First-principles data

* Ag$_5$Al (Pmmn), neutral Ag-site vacancy (site 2 of 3), supercell size: 24 atoms: optPBE-vdW density of states within about 0.4 eV of the Fermi level 0.303 states/eV per atom
* Sr2Pt4NiGe3 (P-4m2), neutral Ge vacancy (4-fold site), 30-atom cell: GGA-PBEsol density of states within about 0.4 eV of the Fermi level 0.674 states/eV per atom